First-principles data

ordered In₀.₅Ga₀.₂₅Al₀.₂₅Sb [Cm], (010) facet, t_film = 6.8 Å by r2SCAN+D3(BJ) (remark: doubtful: it includes the strain energy of another functional's geometry) -> surface formation energy 0.64 J/m2
CoNi [R-3m], (10-10) facet, t_film = 3.5 Å by SevenNet-0 (machine-learned potential) -> surface formation energy 2.19 J/m2
NbW₂SiGe₅ [Cm], (010) facet, t_film = 4.7 Å by PET-OMat-S (machine-learned potential) -> surface formation energy 1.44 J/m2
Hf₂ZrC₃ [P-3m1], (10-10) facet, t_film = 5.7 Å by optB88-vdW (remark: doubtful: it includes the strain energy of another functional's geometry) -> surface formation energy 4.02 J/m2
TiTa [Cmmm], (010) surface, 13.9 Å film by MACE-MPA-0 (machine-learned potential) -> surface formation energy 1.83 J/m2
L12 Fe3Pd [Pm-3m], (111) surface, 4.3 Å film by PBE -> surface formation energy 1.83 J/m2
ordered In₀.₅Ga₀.₅N [P3m1], (11-20) facet, t_film = 6.7 Å by PET-OMat-S+D3(BJ) (machine-learned potential) -> surface formation energy 1.56 J/m2
C16 Zr₂Rh, (101) facet, t_film = 10.5 Å by LDA (remark: doubtful: it includes the strain energy of another functional's geometry) -> surface formation energy 2.01 J/m2
rock-salt indium nitride [Fm-3m], (001) facet, t_film = 18.6 Å by PET-MAD-S 1.6 (machine-learned potential) -> surface formation energy 0.95 J/m2
CeNi₂Ge₂ [I4/mmm], (100) facet, t_film = 6.1 Å by MACE-MPA-0 (machine-learned potential) -> surface formation energy 1.31 J/m2
marcasite chromium diantimonide, (001) facet, t_film = 4.7 Å by MACE-MPA-0 (machine-learned potential) (remark: not the ground state) -> surface formation energy 0.68 J/m2
Nb₃MoCN₂ [I4mm], (100) facet, t_film = 10.9 Å by PBEsol -> surface formation energy 1.69 J/m2
Sn5C4Ge [R3m], (11-20) surface, 7.5 Å film by BLYP (remark: doubtful: it includes the strain energy of another functional's geometry) -> surface formation energy 0.76 J/m2
nickel monoaluminide [Pmmn], (001) facet, t_film = 10.2 Å by PET-OMat-S (machine-learned potential) -> surface formation energy 1.20 J/m2
MnP-type molybdenum monoarsenide [Pnma], (100) facet, t_film = 9.1 Å by SevenNet-l3i5 (machine-learned potential) -> surface formation energy 1.82 J/m2
CaF2-type cobalt disilicide, (111) facet, t_film = 15.3 Å by PBE (remark: doubtful: it includes the strain energy of another functional's geometry) -> surface formation energy 1.48 J/m2
CdHg2SeTe2 [P3m1], (11-20) surface, 6.9 Å film by r2SCAN -> surface formation energy 0.21 J/m2
SnGe₂Te₃ [Cm], (010) facet, t_film = 6.4 Å by PET-MAD-S 1.6 (machine-learned potential) -> surface formation energy 0.41 J/m2
rhombohedral lanthanum aluminate [R-3c], (11-20) facet, t_film = 8.0 Å by MACE-MPA-0 (machine-learned potential) -> surface formation energy 1.13 J/m2
LaCN₂Cl [P2₁/m], (010) facet, t_film = 4.0 Å by PBEsol -> surface formation energy 0.47 J/m2
TiGeSi [C2/c], (001) facet, t_film = 8.7 Å by PBEsol (remark: doubtful: it includes the strain energy of another functional's geometry) -> surface formation energy 1.95 J/m2
GeNiSi [F-43m], (110) facet, t_film = 5.9 Å by PET-OMat-S (machine-learned potential) -> surface formation energy 1.00 J/m2
CoAg [R-3m], (11-20) facet, t_film = 6.7 Å by SevenNet-l3i5 (machine-learned potential) -> surface formation energy 1.24 J/m2
PtNiSi2 [Pmn21], (100) surface, 7.0 Å film by revPBE (remark: doubtful: it includes the strain energy of another functional's geometry) -> surface formation energy 1.62 J/m2
aluminum nitride [Fm-3m], (110) facet, t_film = 5.7 Å by PBE+D3(BJ) -> surface formation energy 3.70 J/m2
BeCd4Se2Te3 [Cm], (010) surface, 6.5 Å film by LAK (remark: doubtful: it includes the strain energy of another functional's geometry) -> surface formation energy 0.32 J/m2
silica [Pna2₁], (100) facet, t_film = 5.1 Å by non-SCC DFTB (tight binding) -> surface formation energy 0.92 J/m2 [observed: SiO2 (amorphous): mean surface energy 0.27 J/m² (surface enthalpy)]
InBAsBi [R3m], (11-20) facet, t_film = 4.1 Å by PET-OMat-S (machine-learned potential) -> surface formation energy 0.33 J/m2
arsenopyrite iron arsenic sulfide, (001) facet, t_film = 7.9 Å by PET-OMat-S (machine-learned potential) -> surface formation energy 0.97 J/m2
CuZnSSe [P3m1], (11-20) facet, t_film = 5.7 Å by PET-OMat-S (machine-learned potential) -> surface formation energy 0.42 J/m2
wurtzite ZnO [P63mc], (10-10) surface, 5.7 Å film by PBE+D3 (remark: doubtful: it includes the strain energy of another functional's geometry) -> surface formation energy 1.07 J/m2
ordered Ga₀.₅Al₀.₅P₀.₂₅As₀.₇₅ [R3m], (11-20) facet, t_film = 5.9 Å by LDA -> surface formation energy 0.94 J/m2